{"compound": "H interstitial in low-density amorphous InGaZnO₄ (5.53 g/cm³)", "system": "average over sites", "method": "HISS", "remark": "a learned potential made the glass; not checked against measurements; in r2SCAN it would probably ionise first at some sites", "lowest E_m for one H jump from metal to metal, charge -1 [eV]": 1.01}
{"compound": "Ge", "space_group": "#227", "system": "B_Ge at the ESF on the (111) plane, q = -1", "method": "HSE06 on r2SCAN geometries (VASP)", "remark": "not checked against measurements", "E_seg at the site nearest the fault plane, negative for binding [eV]": 0.021, "E_seg at the most stable site near the fault, negative for binding [eV]": 0.017}
{"compound": "slab of Al₀.₂₅Ga₀.₇₅N with Si₃N₄-covered polar faces", "system": "N atom (bonded to 2 Al at 1.88 to 1.90 Å and 2 Ga at 1.97 Å; 1.3 Å into the Al0.25Ga0.75N from the interface at the metal face (0001) of Al0.25Ga0.75N) in a stack", "method": "r2SCAN ΔSCF on HSE06 geometries", "remark": "atoms' shifts narrowly missed their lab check; one small model of the interface", "nitrogen 1s binding energy minus its average over the interior of the Al₀.₂₅Ga₀.₇₅N [eV]": -0.17}
{"compound": "AlBrCl₂* → AlBrCl* + Cl* on the Al-terminated Al₃Ti(110) surface", "method": "rev-vdW-DF2", "remark": "this method puts whole depositions too far uphill", "reaction energy E_rxn, non-interacting separate adsorbates [eV]": 0.17}